Computed values

Within r²SCAN, Ti8Al2C3N3 (P-3m1) is found to have a bulk modulus of 195 GPa.
tetragonal NaBH4 (P4_2/nmc) was studied in r²SCAN, where its energy above hull equals 0.0 meV/atom, its cohesive energy equals 3.15 eV/atom and its density equals 1.17 g/cm³. In experiments on NaBH4 (phase not stated), the density is 1.07 g/cm³ (298 K, cubic crystals).
Ba2MgAu3Zn4 (P-4m2) was studied in r²SCAN, where its mean Bader charge (Ba) equals 1.27 e, its mean Bader charge (Mg) equals 1.36 e, its mean Bader charge (Au) equals -1.16 e and its mean Bader charge (Zn) equals -0.10 e.
Within r²SCAN+U, Li4FeTeO6 (C2) is found to have a mean Bader charge (Li) of 0.91 e, a mean Bader charge (Fe) of 1.43 e, a mean Bader charge (Te) of 3.37 e and a mean Bader charge (O) of -1.40 e.
Within HSE06, Nb2TeSe8 (I422) is found to have a calculated band gap with spin-orbit coupling of 0.00 eV.
Within r²SCAN+U+rVV10, FeAuCl5 (P-1) is found to have a volume of 26.2 Å³/atom.
Within r²SCAN, Ca2MgIr4Ge3 (P-4m2) is found to have an elastic constant (C11) of 199 GPa, an elastic constant (C12) of 90.5 GPa, an elastic constant (C13) of 116 GPa, an elastic constant (C33) of 200 GPa, an elastic constant (C44) of 43.6 GPa and an elastic constant (C66) of 69.5 GPa.
Within r²SCAN+rVV10, Na3La2NpTe6 (C2/m) is found to have an electrons per atom (filled shells, La 5d) of 1.8, an electrons per atom (filled shells, La 4f) of 0.2, a band centre from the valence band top (filled shells, La 4f) of -1.33 eV, an electrons per atom (filled shells, Np 6d) of 1.9, an electrons per atom (filled shells, Np 5f) of 4.2 and a band centre from the valence band top (filled shells, Np 5f) of -0.42 eV.
Ba(IO3)2 (C2/c) was studied in r²SCAN shifted to the HSE06 gap, where its refractive index at 589 nm (along b) equals 1.84, its refractive index at 589 nm (at 20° from c) equals 1.89 and its refractive index at 589 nm (at 59° from a) equals 1.98.
Within r²SCAN, Nb2FeSi2 (C2/m) is found to have a shear modulus of 117 GPa, a Young's modulus of 291 GPa, a Poisson ratio of 0.24, a density of 6.91 g/cm³, a hydrostatic bulk modulus of 190 GPa and a universal anisotropy index of 0.33.
Within r²SCAN, Y2InAl2 (P4/mbm) is found to have a states at the Fermi level of 0.55 per eV per atom.
Within r²SCAN, ScIn (Cmcm) is found to have a mean Bader charge (Sc) of 1.33 e and a mean Bader charge (In) of -1.33 e.